Calculated properties

Within rMS-RPBEl, BaPt2In (space group P63/mmc, hexagonal) (remark: doubtful) is found to have a density of states within about 0.2 eV of the Fermi level of 0.400 states/eV per atom. Within HSE06 hybrid DFT, a (11-20)-oriented CoAgCu2 surface (space group R3m, rhombohedral) (t_film = 7.8 Å) is found to have a density of states within about 0.2 eV of the Fermi level of 0.298 states/eV per atom, a spin polarisation near the Fermi level of -9.14 % and a largest spin moment on one atom of 2.083 μB. Within rVV10, La2Rh2Zn (space group C2/c, monoclinic) is found to have a density of states within about 0.2 eV of the Fermi level of 0.589 states/eV per atom. A (110) surface slab of YZrZn2 (~7 Å thick, indexed on the ordered crystal's axes) was studied in WC, where its density of states within about 0.2 eV of the Fermi level equals 1.213 states/eV per atom. Within r2SCAN meta-GGA, a (100)-oriented Fe2CoPdNi2 surface (space group C2/m, monoclinic) (t_film = 15.1 Å) is found to have a density of states within about 0.2 eV of the Fermi level of 0.729 states/eV per atom, a spin polarisation near the Fermi level of -62.81 % and a largest spin moment on one atom of 3.251 μB. Within r2SCAN meta-GGA, the (100) surface of RuPtNi2 (space group I-4m2) (7.3 Å film) is found to have a density of states within about 0.2 eV of the Fermi level of 1.589 states/eV per atom. Within r2SCAN meta-GGA, a (010)-oriented SrZn2Al5 surface (space group Immm, orthorhombic) (t_film = 14.6 Å) is found to have a density of states within about 0.2 eV of the Fermi level of 0.352 states/eV per atom. Sr2Ca (space group I4/mmm, tetragonal) was studied in HSE06 hybrid DFT, where its density of states within about 0.2 eV of the Fermi level equals 1.117 states/eV per atom. a (10-10)-oriented Sc3NiAl5 surface (space group P-62m, hexagonal) (t_film = 11.6 Å) was studied in SG4, where its density of states within about 0.2 eV of the Fermi level equals 0.681 states/eV per atom. Within r2SCAN meta-GGA, a (110)-oriented CrB-type HfAl surface (t_film = 6.2 Å) is found to have a density of states within about 0.2 eV of the Fermi level of 1.060 states/eV per atom. a (101)-oriented Ru2Al3 surface (space group I4/mmm, tetragonal) (t_film = 6.0 Å) was studied in mTASK, where its density of states within about 0.2 eV of the Fermi level equals 0.348 states/eV per atom. MgHfAs2 (space group R-3m, rhombohedral) was studied in r2SCAN meta-GGA, where its density of states within about 0.2 eV of the Fermi level equals 0.149 states/eV per atom. The (100) surface of BaPtIn3 (space group P4/nmm) (9.6 Å film) was studied in r²SCAN+SOC, where its density of states within about 0.2 eV of the Fermi level equals 0.562 states/eV per atom. Within DFT (PBEsol), V2Mn3CoSi2 (space group R3m, rhombohedral) is found to have a density of states within about 0.2 eV of the Fermi level of 0.369 states/eV per atom, a shear modulus (Hill average) of 147.0 GPa, a Young's modulus (Hill average) of 373.3 GPa, an elastic constant C11 of 466.4 GPa, an elastic constant C12 of 173.8 GPa and an elastic constant C13 of 170.4 GPa. Within r2SCAN meta-GGA, the (100) surface of CaRhGa3 (space group I4mm) (10.5 Å film) is found to have a density of states within about 0.2 eV of the Fermi level of 0.475 states/eV per atom. a (001)-oriented ZrCoGe surface (space group Pnma, orthorhombic) (t_film = 3.6 Å) was studied in HSE06 hybrid DFT, where its density of states within about 0.2 eV of the Fermi level equals 0.652 states/eV per atom. Within DFT (PBEsol), a (110)-oriented ScPtAgIn surface (space group F-43m, cubic) (t_film = 4.7 Å) is found to have a density of states within about 0.2 eV of the Fermi level of 0.784 states/eV per atom. Within DFT (PBEsol), a (11-20)-oriented Ta4SnC2As surface (space group P-6m2, hexagonal) (t_film = 8.1 Å) (remark: doubtful) is found to have a density of states within about 0.2 eV of the Fermi level of 0.574 states/eV per atom. Within HISS, BaPd2Ga (space group P63/mmc, hexagonal) is found to have a density of states within about 0.2 eV of the Fermi level of 0.404 states/eV per atom. Within AM05, a (10-10)-oriented LaAu2In surface (space group P63/mmc, hexagonal) (t_film = 12.5 Å) is found to have a density of states within about 0.2 eV of the Fermi level of 0.636 states/eV per atom. Within DFT (PBEsol), the (10-10) surface of Ba6PtNi (space group P-31c) (13.2 Å film) is found to have a density of states within about 0.2 eV of the Fermi level of 0.858 states/eV per atom. Within DFT (PBEsol), a (110)-oriented Hf2AgCu surface (space group P4mm, tetragonal) (t_film = 11.7 Å) is found to have a density of states within about 0.2 eV of the Fermi level of 0.598 states/eV per atom. a (010)-oriented In5Se surface (space group Cm, monoclinic) (t_film = 5.8 Å) was studied in r2SCAN meta-GGA (remark: doubtful), where its density of states within about 0.2 eV of the Fermi level equals 0.324 states/eV per atom. A (100) surface slab of BaIn3Bi (thickness ≈ 7 Å) was studied in PBEsol+D3(BJ) (remark: doubtful), where its density of states within about 0.2 eV of the Fermi level equals 0.506 states/eV per atom. a (100)-oriented PtAu surface (space group Cmmm, orthorhombic) (t_film = 9.7 Å) was studied in r2SCAN meta-GGA (remark: doubtful), where its density of states within about 0.2 eV of the Fermi level equals 0.674 states/eV per atom. Ti2TaMn3 (space group P4/mmm, tetragonal) was studied in AM05, where its density of states within about 0.2 eV of the Fermi level equals 0.877 states/eV per atom. Within DFT (PBEsol), YSc2S3 (space group P-3m1, trigonal) is found to have a density of states within about 0.2 eV of the Fermi level of 0.465 states/eV per atom, a shear modulus (Hill average) of 55.57 GPa, a Young's modulus (Hill average) of 142.2 GPa, an elastic constant C11 of 177.6 GPa, an elastic constant C12 of 56.71 GPa and an elastic constant C13 of 87.16 GPa. Within DFT (PBEsol), the (110) surface of Mg3La4Sc (space group P4/mmm) (5.5 Å film) is found to have a density of states within about 0.2 eV of the Fermi level of 1.688 states/eV per atom. a (110)-oriented La2Ni3Si2 surface (space group C2/m, monoclinic) (t_film = 10.4 Å) was studied in r²SCAN+rVV10, where its density of states within about 0.2 eV of the Fermi level equals 0.696 states/eV per atom. Within HSE06 hybrid DFT, a (001) film of LaPd4Sn6 (about 10 Å thick (on the ordered crystal's own axes), with Pb for the outermost Sn) is found to have a density of states within about 0.2 eV of the Fermi level of 0.329 states/eV per atom. a (11-20)-oriented CaYSeS surface (space group R3m, rhombohedral) (t_film = 5.9 Å) was studied in TM, where its density of states within about 0.2 eV of the Fermi level equals 0.557 states/eV per atom. MnRh5In4 (space group P4/mmm, tetragonal) was studied in HSE03, where its density of states within about 0.2 eV of the Fermi level equals 0.215 states/eV per atom, its spin polarisation near the Fermi level equals 6.75 % and its largest spin moment on one atom equals 4.268 μB.